Computed values

formula, symmetry, case, theory, maximum phonon energy [meV]
Ge2 In1 Sm2, "P4/mbm, No. 127", -, r2SCAN, 28
Ni1 Pd1 Si1, "P-62m, No. 189", -, r2SCAN, 52
B1 Mg2 Pt5, "I4mm, No. 107", -, PBEsol with spin–orbit coupling, 88
Cu2 Zn1 Zr3, "Fd-3m, No. 227", -, r2SCAN, 28
Ga3 Os1 Tb1, "Pm-3m, No. 221", -, r2SCAN, 31
C49 HfSi2, "Cmcm, No. 63", -, r2SCAN, 57
Nb2 Rh1 Zr2, "I4/mmm, No. 139", -, r2SCAN, 28
C15 Laves phase BaPd2, Fd-3m, -, r2SCAN, 23
AuCu3-type LuGa3, -, -, r2SCAN, 24
YRuSi, Pnma, -, r2SCAN, 45
Ni1 P1 Ta4, "P4/mcc, No. 124", -, PBEsol with spin–orbit coupling, 49
Ba1 Si2 Sr1, "Amm2, No. 38", -, r2SCAN, 42
Sc4Sb3Se, Cmmm, -, r2SCAN, 31
Ga2 Nb1 Rh3, "P4/mmm, No. 123", -, r2SCAN, 32
AlB2-type HoB2, -, -, r2SCAN, 86
rock-salt YS, -, -, r2SCAN, 37
La1 Sn1 Zn1, "P63/mmc, No. 194", -, r2SCAN, 23
Al2 Ba1 Ir1, "Cmcm, No. 63", -, r2SCAN, 47
Cu3 Rh2 Zn3, "Pmmm, No. 47", -, r2SCAN, 33
NiAs-type RhTe, -, -, r2SCAN, 27
polar orthorhombic ZrO2, -, free holes, PBEsol on HSE06 bands with spin–orbit coupling, 99
W2NiB2, Immm, -, PBEsol with spin–orbit coupling, 85
Mo1 W3, "P2/m, No. 10", -, r2SCAN, 32
Ge3 Sc10 Si3, "P-62m, No. 189", -, r2SCAN, 42
Heusler MgPd2Sb, -, -, r2SCAN, 30
Al1 Ga7 P8, "F-43m, No. 216", free carriers (electrons), PBEsol on HSE06 bands with spin–orbit coupling, 56
Ga1 Mg23 Y6, "Fm-3m, No. 225", -, r2SCAN, 40
C11b Ti2Pd, -, -, r2SCAN, 40
stannite Cu2ZnGeS4, "I-42m, No. 121", free holes, PBEsol on HSE06 bands with spin–orbit coupling, 48
Cu3 Si1, "Imm2, No. 44", -, r2SCAN, 42
Au1 Y1, "Cmcm, No. 63", -, PBEsol with spin–orbit coupling, 20
β-InSe, -, free carriers (electrons), PBEsol on HSE06 bands, 28